Simulation summary

According to TM, the (11-20) face of KTaO3 (potassium tantalate) [R-3] (8.1 Å film) (remark: doubtful: it includes the strain energy of another functional's geometry) has an E_surf of 0.67 J/m2.

At the HSE06 level, the (100) face of IrGeSe [P21] (11.2 Å film) (remark: doubtful: it includes the strain energy of another functional's geometry) shows an E_surf of 0.98 J/m2.

At the r2SCAN level, the (11-20) face of Ga2AuBa [R-3m] (6.6 Å film) shows an E_surf of 0.65 J/m2.

At the r2SCAN level, the (010) face of SnPtSc2 [P21/m] (6.6 Å film) shows an E_surf of 1.39 J/m2.

According to PET-OMAD-S (machine-learned potential), the (100) face of Sn2Mg2Sr [P4/nmm] (7.1 Å film) has an E_surf of 0.56 J/m2.

According to HSE12s, the (10-10) face of Ru3Sc3BP2 [P-62m] (22.6 Å film) (remark: doubtful: it includes the strain energy of another functional's geometry) has an E_surf of 2.34 J/m2.

According to HSE06, the (010) surface of YHOSe [P21/m] (13.8 Å film) has an E_surf of 0.64 J/m2.

At the PET-OMat-S (machine-learned potential) level, the (010) face of TlLi2Cl3 [Immm] (7.7 Å film) shows an E_surf of 0.12 J/m2.

At the r2SCAN level, the (10-10) face of Cu3SrSi2 [P63/mmc] (10.4 Å film) shows an E_surf of 1.30 J/m2.

According to HSE06, the (110) face of PdRhTi4 [P4/mmm] (8.6 Å film) (remark: doubtful: it includes the strain energy of another functional's geometry) has an E_surf of 2.19 J/m2.

According to HISS, the (110) surface of La2AsSe [P4/mmm] (9.1 Å film) (remark: doubtful: it includes the strain energy of another functional's geometry) has an E_surf of 0.59 J/m2.

According to SOGGA, the (100) face of AuNb8 [I4/mmm] (9.7 Å film) (remark: doubtful: it includes the strain energy of another functional's geometry) has an E_surf of 3.20 J/m2.

At the r2SCAN+SOC level, the (110) face of Al2AuSc3 [P4/mmm] (12.0 Å film) shows an E_surf of 1.36 J/m2.

According to N12, the (001) face of GaMoO3 [C2/c] (7.8 Å film) (remark: not the ground state; doubtful: it includes the strain energy of another functional's geometry) has an E_surf of 0.66 J/m2.

At the PBEsol level, the (0001) face of Co3Ti [P63/mmc] (18.5 Å film) shows an E_surf of 2.61 J/m2.

According to r2SCAN, the (001) face of SnBaS3 [Pnma] (7.3 Å film) has an E_surf of 0.62 J/m2.

According to BEEF-vdW, the (010) face of GaAgCa2N [P21/m] (5.4 Å film) (remark: doubtful: it includes the strain energy of another functional's geometry) has an E_surf of 0.90 J/m2.

At the PBEsol level, the (100) surface of MoRuAl4 [Cmmm] (4.5 Å film) shows an E_surf of 1.82 J/m2.

According to PBEsol, the (110) face of TcCs2Br6 [Fm-3m] (7.4 Å film) has an E_surf of 0.11 J/m2.

According to r2SCAN, the (10-10) face of GaZnNi2Sc4 [R-3m] (6.6 Å film) has an E_surf of 1.54 J/m2.

At the r2SCAN level, the (101) face of NiMo2 [I4/mcm] (3.7 Å film) shows an E_surf of 2.72 J/m2.

At the r2SCAN+D3(BJ)-ATM level, the (001) face of GaMgAs [C2] (15.0 Å film) (remark: doubtful: the cells may differ in a second way, such as a distortion that only some of them made, so their differences needn't come from the stated change) shows an E_surf of 0.47 J/m2.

At the HSE06 level, the (010) face of Ni5Fe [Cmmm] (10.4 Å film) (remark: doubtful: it includes the strain energy of another functional's geometry) shows an E_surf of 2.44 J/m2.

At the HSE06 level, the (100) face of RbCs2I3 [Immm] (8.0 Å film) shows an E_surf of 0.15 J/m2.